First-principles data

| Compound | Symmetry | System | Method | Remark | Result |
|---|---|---|---|---|---|
| alumotantite (aluminum tantalate) | - | -1% biaxial strain in the (100) plane | PBE | - | elastic strain energy 2.725 meV/atom; average in-plane stress (tensile positive) -4.001 GPa |
| BaZrS2 | R-3m | +2.25% uniaxial strain along [1-100], other dimensions held | SevenNet-l3i5 (machine-learned potential) | - | elastic strain energy 3.942 meV/atom; uniaxial stress (tension positive) 2.301 GPa |
| rock-salt scandium nitride | - | +0.75% shear strain between [001] and [110] | PBE | - | elastic strain energy 0.321 meV/atom; shear stress 1.218 GPa |
| Na$_{5}$CoSO$_{2}$ | P4/mmm, tetragonal | -1% biaxial strain in the (001) plane | MACE-MPA-0 (machine-learned potential) | - | elastic strain energy 0.860 meV/atom; average in-plane stress (tensile positive) -0.715 GPa |
| GeSb$_{2}$Se$_{2}$Te$_{2}$ | - | two-dimensional crystal, +2% uniaxial strain in its plane, at right angles to a shortest lattice vector | LDA | - | elastic strain energy 2.273 meV/atom; uniaxial stress (tension positive) 1.784 N/m |
| w-indium nitride | - | +2.4% biaxial strain in the (0001) plane, other dimensions held | PBEsol | - | elastic strain energy 16.28 meV/atom; average in-plane stress (tensile positive) 6.973 GPa |
| rhodium triantimonide | Im$\bar{3}$, cubic | +1.2% biaxial strain in the (001) plane | MACE-MPA-0 (machine-learned potential) | - | elastic strain energy 4.756 meV/atom; average in-plane stress (tensile positive) 2.413 GPa |
| ZrNb$_{3}$ | Cmmm, orthorhombic | -2.4% biaxial strain in the (001) plane | ADP (force field) | doubtful: it relaxed to a cell whose proportions differ from the given one's by over 8% | elastic strain energy 14.11 meV/atom; average in-plane stress (tensile positive) -4.849 GPa |
| SnSi$_{2}$ | I$\bar{4}$m2, tetragonal | +1.6% biaxial strain in the (110) plane | r2SCAN | - | elastic strain energy 4.988 meV/atom; average in-plane stress (tensile positive) 1.996 GPa |
| MoSeTe | - | sheet, +1.5% biaxial strain in its plane | RPBE | - | elastic strain energy 5.207 meV/atom; mean in-plane 2D stress (positive = tensile) 1.590 N/m |
| Co4GeSi3 | R3 | -0.75% biaxial strain in the (0001) plane | PET-OMAD-S (machine-learned potential) | - | elastic strain energy 1.479 meV/atom; average in-plane stress (tensile positive) -2.968 GPa |
| In$_{7}$PAs$_{3}$Sb$_{3}$ | Imm2, orthorhombic | -1% biaxial strain in the (001) plane | PET-OMAD-S (machine-learned potential) | - | elastic strain energy 1.169 meV/atom; average in-plane stress (tensile positive) -0.620 GPa |
| Pb$_{2}$SSe | P4/mmm, tetragonal | +2.4% biaxial strain in the (110) plane | r2SCAN | - | elastic strain energy 12.78 meV/atom; average in-plane stress (tensile positive) 2.953 GPa |
| AlCu | P4/mmm, tetragonal | -0.75% uniaxial strain along [110] | EAM (force field) | doubtful: it relaxed to a cell whose proportions differ from the given one's by over 8% | elastic strain energy 0.240 meV/atom; uniaxial stress (tension positive) -0.802 GPa |
| lithium metasilicate | Cmc2$_{1}$, orthorhombic | -3.6% biaxial strain in the (001) plane, other dimensions held | rigid-ion Morse (force field) | - | elastic strain energy 20.33 meV/atom; average in-plane stress (tensile positive) -10.31 GPa |
| MgZn$_{3}$O$_{4}$ | Cm, monoclinic | +2.4% biaxial strain in the (100) plane | r2SCAN | - | elastic strain energy 8.571 meV/atom; average in-plane stress (tensile positive) 4.671 GPa |